Crystal & Space group & System & Theory & Remark & Theoretical band gap Eg [eV] \\
\hline
BaTe₃ (barium tritelluride) & P4̄2₁m & on the lattice of BaSe3 & SCAN & doubtful: this method may have relaxed the cell to another structure than the given one & 0.37 \\